Computed values

Ge PKA in SiC (ε = −2.5%) by DFT (PBEsol) → pair relaxation volume ΔV_rel 11.9 Å³